Calculated properties

cesium calcium chloride (CsCaCl3) (#127); DFT (r2SCAN); static k value 8.8